DFT (r2SCAN) gives NaBiB2O6 (R-3, rhombohedral) a compression modulus of 67 GPa.
r²SCAN+U gives CrCs3F5 (P4/mbm, tetragonal) a calculated density of 4.60 g cm⁻³ and a formation energy ΔE_cp relative to the most competing phases of 41 meV atom⁻¹.
DFT (r2SCAN) gives Rh2RuCeB (P4/mmm, tetragonal) a shear modulus μ of 66.5 GPa and a Young's modulus of 180 GPa.
DFT (r2SCAN) gives Mo2MnO4 (P2, monoclinic) a magnetic moment per atom of 0.00 Bohr magnetons per atom.
r²SCAN+U predicts that Mn2CuKO6 (C2/m, monoclinic) has a calculated density of 3.73 g cm⁻³ and a formation energy ΔE_cp relative to the most competing phases of -50 meV atom⁻¹.
DFT (r2SCAN) gives PdNbS2 (P63/mmc) a shear modulus μ of 46 GPa and a Young's modulus of 123 GPa.
DFT (PBE) predicts that BeNaAs (P4/nmm, tetragonal) has a heat of formation of -0.39 eV/atom.
r²SCAN+U predicts that Mo3Mn2O9F4 (P1, triclinic) has a heat of formation of -2.19 eV/atom.
DFT (r2SCAN) predicts that the (0 0 1) facet of MnBaSi (P4/nmm, tetragonal) has a surface formation energy of 0.18 J/m^2.
DFT (r2SCAN) gives USc2Ba3O9 (P-3m1, trigonal) a cell volume per atom of 14.9 Å3/atom.
r²SCAN+rVV10 predicts that Ti2WO7 (P21/m) has a shear modulus μ of 64 GPa and a Young's modulus of 160 GPa.
hybrid DFT (HSE06) predicts that ordered MnBr1.5Cl1.5 (R3, rhombohedral) has a calculated minimum direct band gap of 1.03 eV.